a mean-field microkinetic model on RPBE//rev-vdW-DF2 (worse than guessing on published processes) run on molybdenum thermal ALD on the Mo(111) surface by alternating MoOCl4 and O2 pulses, doses: 10 Pa for 2 s then 100 Pa for 10 s, with 5 s purges (remark: this model missed its lab check; a real surface may go on oxidising; saturation is unsure, as dense layers rebuild the surface; etching; that may be false, as this functional puts deposition too far uphill; etching may be this functional's error) finished: net Mo loading per cycle at T = 400 °C = -5100 atoms/nm²
DD-PBE0 on HSE06 geometries run on monoclinic HfO2 (P21/c), S on O's site next to Si on Hf's site, charge -1, spin 1/2, on the O site with 4 Hf at a mean 2.20 Å, about C1 symmetry, nucleus: O with 1 Si at 1.70 Å and 2 Hf at 2.12 to 2.13 Å, 1.7 Å from the atom with the most spin (remark: this charge is never the stable one) finished: ¹⁷O isotropic hyperfine coupling constant = -56.9 MHz, ¹⁷O anisotropic HFCC A_aniso (A∥ = A_iso + 2A_aniso) = -7.02 MHz, ¹⁷O quadrupolar coupling constant CQ = 2.46 MHz, Voronoi spin population of the atom = 0.050 electrons
transition-state theory on r2SCAN+rVV10 run on amorphous Y2Si2O7, reaction Si-O + NH3 → Si-NH2 + H-O of one molecule with one Si-O bond, at one 1.65 Å bond picked for a low product, with the attacked Si bonded to 4 O, and the leaving O to 1 Si and 2 Y at angles of 92° and 122° to the bond (remark: not checked against measurements; a learned potential made the glass; other bonds change too; may be several orders of magnitude too high; the search is unsure in glasses with a metal; rough, as the saddle's unstable mode wasn't resolved; no tunnelling or back reaction) finished: log10 of the reaction rate per bond in s⁻¹ at 25 °C, in equilibrium with the gas at 1 bar = -32.3
rev-vdW-DF2//r2SCAN+rVV10 run on TiSi2(C54)(001), rearranged from the bare surface, at 7.7 adsorbed Br per nm², removal of one surface atom as TiBr(g), in-plane supercell area: 1.57 nm2 (remark: not checked against measurements; a rebuilt layer, which a real surface needn't reach; an upper bound) finished: E_rem, lowest value among the sites found, any ligands sourced from the surface = 5.76 eV
r2SCAN+rVV10 run on (0001) surface of α-quartz SiO2 bearing 9.7 geminal silanols per nm², band of the symmetric Si-C stretch of CH3 bonded to Si (mixed with the symmetric Si-O stretch of O bonded to two Si; one mode per cell) at the reacting site after the step O-H* + SiMe3(NMe2) → O-SiMe3* + HNMe2, slab model with a cell area of 1.4 nm² (remark: the product may have lower forms; less sure, as it couples to atoms that were held) finished: share of the assigned vibration in the band = 72 %
LDA run on Sr- and Nb-codoped o-HfO2 (Pca2₁), Sr at 3.12% and Nb at 6.25% of the cation sublattice, no applied stress, one SQS realization with cell contents Hf29Nb2SrO64 (remark: not checked against measurements) finished: unit-cell dimension a = 5.191 Å, b-axis lattice parameter = 4.986 Å, cell parameter c = 5.008 Å
r2SCAN on HSE06 geometries run on wurtzite GaN (P63mc), complex formed by oxygen on the nitrogen site and iron on the gallium site, charge +1, spin 5/2, about Cs symmetry, nucleus: Fe with 3 N at 1.94 Å and 1 O at 2.03 Å, part of the defect and with the most spin (remark: transition-metal guests' couplings missed their lab check; the orbital term is left out, and may be large) finished: isotropic ⁵⁷Fe hyperfine coupling constant A_iso = -9.29 MHz, iron-57 axial hyperfine constant (A∥ − A_iso)/2 = -0.12 MHz
HSE06 on r2SCAN geometries run on indium zinc oxide (amorphous, 5 In per 1 Zn), O atom (bonded to 3 In and 1 Zn; 2.96 Å from the defect) at an O vacancy holding one H (charge -1; as H on metal; the missing O was bonded to 3 In; nearest metals In at 1.7 Å, In at 1.9 Å, In at 2.3 Å, Zn at 3.0 Å and In at 3.8 Å) (remark: such values missed their lab check; a learned potential made the glass; it may ionize in a larger cell; metals trap two of the electrons, and in HSE06 such forms are almost never as stable as charge +1) finished: electric quadrupole coupling constant C_Q of the O-17 nucleus = 1.75 MHz
PBEsol on HSE06 geometries run on alpha-Al2O3 (R-3c), Ni on Al's site, charge -1, spin 1, about C3 symmetry, nucleus: Al with 6 O at 1.89 to 1.94 Å, 2.62 Å from the atom with the most spin (remark: the isotropic part lacks core polarization) finished: isotropic ²⁷Al HFCC = -2.09 MHz, ²⁷Al anisotropic hyperfine constant b (A∥ = a + 2b) = 0.90 MHz
ωB97M-V/SMD//B3LYP-D4 run on third intermediate in the aqueous cleavage of the Si-Si bond of SiF3-SiH2F (a cluster model of silicon) by F⁻, 3 further explicit waters, etchant at 1 mol/L, associative path; at this point: with the bond broken and a new group on the center finished: IAO partial charge of the central Si = 2.08 e, IAO charge on the leaving Si = 0.27 e, Wiberg bond order (WBO) of the new silicon–oxygen bond = 0.60
rev-vdW-DF2 run on clean Si0.25Ge0.75(001)-2×1, band of the rock of PH2 bonded to Si (one mode per cell) at the reacting site after the step PH3(g) → PH2* + H* (at the two atoms of one dimer (bare Si and bare Si)), slab model with a cell area of 2.5 nm² (remark: the product may have lower forms) finished: harmonic frequency ω = 665 cm-1
transition-state theory on r2SCAN+rVV10 run on a single Sn adatom on Nb(110) (remark: this method missed its lab check on barriers) finished: hopping rate per path in the easiest direction at 25 °C = 5.7e+07 s⁻¹, hopping rate per path in the easiest direction at 100 °C = 4.4e+08 s⁻¹, hopping rate per path in the easiest direction at 250 °C = 4.5e+09 s⁻¹, hopping rate per path in the easiest direction at 400 °C = 1.6e+10 s⁻¹
LAK on r2SCAN geometries run on indium gallium oxide (amorphous, 3 In per 1 Ga), Ga atom (bonded to 4 O at 1.82 to 1.89 Å), defect-free quenched configuration #7 (remark: such values missed their lab check; a learned potential made the glass; the sign means little, as η is near 1) finished: C_Q(⁷¹Ga) = -12.7 MHz
r2SCAN molecular dynamics run on initially bare amorphous InGaZnO4, then modified (added HBr: 0.9 per nm²), recoil ejection of Br from the surface, kick along the outward normal to the Br atom, which has 2 Br-Zn bonds to the surface and is outermost, 1.16 nm² cell at 0 K (remark: not checked against measurements; a learned potential made the glass) finished: estimated final outward KE of ejected Br following a recoil of 6.345 eV = 1.99 eV
r2SCAN+rVV10 run on a shorted capacitor of polar (Pca21) Hf0.5Zr0.5O2 (001) between Ti-ended TiN(111) electrodes, 8 cation planes thick, ordered alloy, rock-salt TiN strained to fit the film, single domain, polarization counted from cubic fluorite, with Si in place of all the outermost cations at its top interface (remark: not checked against measurements; an interface reacted) finished: change in mean electron barrier of both interfaces on polarization reversal (Pup − P_down) = -0.31 eV, energy of the up-polarized state relative to the down-polarized state = -0.03 J m-2, top-electrode voltage at which both polarization states are equally stable (to first order) = 0.04 V
r2SCAN-D4/SMD//B3LYP-D4 run on aqueous reaction Si(CH3)2(OSiH3)(C(CH3)3) + HF → SiF(CH3)2(C(CH3)3) + SiH3(OH), 1 M undissociated species in pure water, implicit solvent only (remark: checked against only a few measurements; the continuum hydrates HF too weakly) finished: Gibbs free energy of reaction at 25 °C = -39.7 kJ/mol
transition-state theory on RPBE//r2SCAN+rVV10 run on hydroxylated rutile SnO2(110), with 4.7 terminal OH and 4.7 bridging OH per nm², reaction O-ZnMe* + H2O → O-Zn(OH)* + CH4 (co-reactant's ligand exchange; following O-H* + ZnMe2 → O-ZnMe* + CH4; the grafted Zn is bonded to one O and one OH of the surface), 1.29 nm² cell (remark: r2SCAN+rVV10 missed its lab check on barriers; sensitive to the slab's thickness) finished: log10 of the reaction rate per free site in s⁻¹ from the gas at 1 Torr and 100 °C = -11.1, log10 of the reaction rate per free site in s⁻¹ from the gas at 1 Torr and 200 °C = -8.6, log10 of the reaction rate per free site in s⁻¹ from the gas at 1 Torr and 300 °C = -7.0, log10 of the reaction rate per free site in s⁻¹ from the gas at 1 Torr and 400 °C = -5.8, lg(k/s⁻¹), adsorbed state → TS, at 100 °C = -2.2, lg(k/s⁻¹), adsorbed state → TS, at 200 °C = 0.8
HSE06-D3//r2SCAN+rVV10 run on H2 at the clean hexagonal La2O3(0001) surface, non-dissociative adsorption, θ = 0.83 nm⁻² finished: ΔE_ads (negative means binding) = -0.13 eV
r2SCAN run on zinc-blende ZnSe (F-43m), interstitial H next to interstitial H, charge 0, D2d symmetry, atom: one of the defect's two H, with 1 H as neighbours finished: single-atom spring constant k_max along the stiffest direction with all other atoms clamped = 34.0 eV/Å², middle eigenvalue of the on-site force-constant matrix with all other atoms held fixed = 1.32 eV/Å², on-site IFC (softest axis, other atoms fixed) = 0.44 eV/Å², EZP(H) − EZP(D) in the harmonic approximation = 57 meV
RPBE//rev-vdW-DF2 run on Si2H6_ad + Br_ad → SiH3SiH2_ad + HBr_ad on HfSi(210) (Si-terminated, b < c < a) (remark: an adsorbate has partly split) finished: E_act vs. separately adsorbed reactants = 1.84 eV
HSE06 on r2SCAN+rVV10 geometries run on Mg/V co-substituted wurtzite AlN with cation-site fractions of 25% Mg and 12.5% V, no applied stress, one SQS realization with cell contents Al30Mg12V6N48 (remark: this method missed its lab check) finished: calculated energy gap (counting any defect levels) = 1.39 eV
r2SCAN+rVV10 run on freestanding (-111)-oriented monoclinic Hf0.5Zr0.5O2 (P21/c) thin film with a thickness of 6 cation layers, Hf and Zr in alternate planes, bare, doped with 1 Ta for Hf and 1 N for O per 44 Å² cell, dopants in the outermost cation layer (remark: not checked against measurements) finished: E_sol (monoclinic TaON consumed, monoclinic HfO2 released) = 0.065 eV per Ta, change in the vacuum level difference across the slab relative to the undoped slab (surface closer to the dopants minus surface farther away) = -0.26 eV
HSE06//r2SCAN+rVV10 run on diamond(111), with one H on each top C atom, after adsorbing 2.3 O per nm², 0.88 nm² cell (remark: r2SCAN+rVV10 missed its lab check on level shifts) finished: valence band edge of the top half of the slab, referenced to the vacuum level = -4.54 eV, vacuum-referenced CBM projected on the upper half of the slab = -0.67 eV
r2SCAN run on wurtzite AlN, complex formed by the nitrogen vacancy and gallium on the aluminum site, spin magnetic moments of 1 and 0 μB in charge states 0 and -1, respectively, metastable in charge state 0 (remark: a lower electronic state was found; such values missed their lab check) finished: luminescence band width at 0 K for capture of a hole by the defect with charge -1 = 0.52 eV